Computed values

## ZnSrBaAs<sub>2</sub> [Cmc2<sub>1</sub>, #36], (1 0 0) slab, ZnSrBaAs2-terminated, with ZnSrBaAs2 beneath, from the bulk band edges
r2SCAN+rVV10 results
ionization energy: 3.57 eV

## β-silver bismuth diselenide, (10-14) slab, AgBiSe<sub>2</sub>-terminated, with AgBiSe<sub>2</sub> beneath, from the bulk band edges
HSE results
ionization energy: 4.72 eV

## half-Heusler TiCoSb [F-43m], (110) surface, ending in TiCoSb over TiCoSb, from the bulk band edges
HSE results
ionization energy: 4.69 eV

## tetragonal magnesium manganese(III) oxide, (0 0 1) slab, terminated by half a layer of Mg, with Mn<sub>2</sub>O<sub>4</sub> beneath, from the bulk band edges
HSE results
ionization energy: 6.33 eV

## baddeleyite-type niobium(V) oxynitride [P2<sub>1</sub>/c, #14], (0 0 1) slab, N-terminated, with O beneath, from the bulk band edges
r²SCAN results
ionization energy: 7.13 eV

## Ni<sub>4</sub>Ti<sub>3</sub>Sb<sub>4</sub> [I-42m, #121], (1 1 0) slab, TiNi<sub>2</sub>Sb<sub>2</sub>-terminated, with Ni beneath, from the bulk band edges
r²SCAN results
ionization energy: 4.70 eV

## MgSr<sub>3</sub>Ge<sub>2</sub> [Ibam, #72], (0 1 1) slab, Ge-terminated, with Sr beneath, from the bulk band edges
r²SCAN results
ionization energy: 3.44 eV

## Sr<sub>2</sub>C<sub>3</sub> [Fdd2, #43], (1 0 0) slab, SrC-terminated, with C beneath, from the bulk band edges
HSE results
ionization energy: 2.24 eV

## strontium orthoborate (Sr<sub>3</sub>(BO<sub>3</sub>)<sub>2</sub>) [R-3c, #167], (0001) slab, BO<sub>3</sub>-terminated, with 3 Sr beneath, from the bulk band edges
r²SCAN results
ionization energy: 5.05 eV

## ammonium heptafluoroprotactinate(V) ((NH<sub>4</sub>)<sub>2</sub>PaF<sub>7</sub>) [P2<sub>1</sub>/c, #14], (0 0 1) slab, terminated by half a layer of H, with H beneath, from the bulk band edges
HSE results
ionization energy: 9.00 eV

## HfMgN<sub>2</sub> [I4<sub>1</sub>/amd, #141], (0 0 1) slab, N-terminated, with MgHf beneath, from the bulk band edges
HSE results
ionization energy: 4.79 eV

## NaInO2 [R-3m], (0001) surface, ending in half a plane of Na over O, from the bulk band edges
r²SCAN results
ionization energy: 2.62 eV

## BeZn<sub>3</sub>S<sub>4</sub> [P-43m, #215], (1 1 0) slab, ZnBeS<sub>2</sub>-terminated, with S beneath, from the bulk band edges
r²SCAN results
ionization energy: 6.48 eV

## NiAg<sub>2</sub>Ba<sub>2</sub>O<sub>2</sub>Se<sub>2</sub> [I4/mmm, #139], (0 0 1) slab, terminated by half a layer of Se, with Ba beneath, from the bulk band edges
HSE results
ionization energy: 5.18 eV

## ordered Hf<sub>0.5</sub>Ti<sub>0.5</sub>O<sub>2</sub> [I4<sub>1</sub>md, #109], (1 0 0) slab, O-terminated, with HfTiO<sub>2</sub> beneath, from the bulk band edges
HSE results
ionization energy: 8.19 eV

## Ga<sub>4</sub>BaO<sub>7</sub> [P6<sub>3</sub>/m, #176], (0001) slab, BaO-terminated, with Ga beneath, from the bulk band edges
r²SCAN results
ionization energy: 4.59 eV

## CrN2 [P63/mmc], (10-12) surface, ending in CrN2 over CrN2, from the bulk band edges
r²SCAN results
ionization energy: 4.62 eV

## C<sub>14</sub>H<sub>28</sub>CoN<sub>2</sub>O<sub>12</sub> [P-1, #2], (1 0 1) slab, terminated by H<sub>2</sub>N (out of H<sub>5</sub>NO<sub>2</sub>), with 2 C (out of C<sub>2</sub>O), 2 C (out of C<sub>2</sub>H), 2 H (out of 3 H) and C beneath, from the bulk band edges
HSE results
ionization energy: 6.37 eV

## chalcopyrite silver selenogallate, (1 0 1) slab, Ag-terminated, with Se beneath, from the bulk band edges
r²SCAN results
ionization energy: 5.46 eV

## CaK<sub>3</sub>HP<sub>2</sub>O<sub>8</sub> [C2/m, #12], (1 0 0) slab, O-terminated, with K beneath, from the bulk band edges
HSE results
ionization energy: 7.95 eV

## BaCuSF [P4/nmm], (100) surface, ending in BaCuSF over BaCuSF, from the bulk band edges
HSE results
ionization energy: 3.68 eV

## Sc<sub>2</sub>MnO<sub>4</sub> [Fd-3m, #227], (1 1 1) slab, terminated by half a layer of Sc, with Mn beneath, from the bulk band edges
HSE results
ionization energy: 4.03 eV

## InLaTeO<sub>6</sub> [P312, #149], (10-10) slab, La-terminated, with 2 O beneath, from the bulk band edges
r²SCAN results
ionization energy: 5.33 eV

## ordered CuInSe<sub>0.5</sub>S<sub>1.5</sub> [C2, #5], (1 1 0) slab, Se-terminated, with In beneath, from the bulk band edges
r²SCAN results
ionization energy: 5.08 eV

## ZnYAsO [P4/nmm, #129], (1 0 1) slab, As-terminated, with ZnO beneath, from the bulk band edges
r²SCAN results
ionization energy: 4.87 eV

## barium magnesium tetrafluoride (BaMgF<sub>4</sub>) [Cmc2<sub>1</sub>, #36], (0 1 0) slab, F-terminated, with F and Ba beneath, from the bulk band edges
r²SCAN results
ionization energy: 8.81 eV

## CdCu<sub>2</sub>SiS<sub>4</sub> [I-42m, #121], (0 0 1) slab, terminated by half a layer of Cu, with 2 S beneath, from the bulk band edges
r²SCAN results
ionization energy: 4.99 eV

## Na3CoO3 [P-1], (100) surface, ending in Na over Co, from the bulk band edges
HSE results
ionization energy: 4.85 eV

## potassium chloropalladite (K<sub>2</sub>PdCl<sub>4</sub>) [P4/mmm, #123], (1 0 0) slab, terminated by half a layer of K, with 2 Cl beneath, from the bulk band edges
r2SCAN+rVV10 results
ionization energy: 4.73 eV

## iridium(III) fluoride (IrF<sub>3</sub>) [R-3c, #167], (10-10) slab, IrF<sub>3</sub>-terminated, with IrF<sub>3</sub> beneath, from the bulk band edges
r²SCAN results
ionization energy: 6.45 eV

## PrSO<sub>4</sub>Cl [P2<sub>1</sub>/c, #14], (0 1 0) slab, terminated by O (out of SO<sub>2</sub>), with Cl, SO (out of SO<sub>2</sub>), O, O, Pr, Pr, O, O and SO<sub>2</sub> beneath, from the bulk band edges
r²SCAN results
remark: 4f levels left out
ionization energy: 8.87 eV

## Cr7(PO4)6 [P-1], (010) surface, ending in O (out of CrO3) over CrO2 (out of CrO3) and P, from the bulk band edges
HSE results
ionization energy: 5.61 eV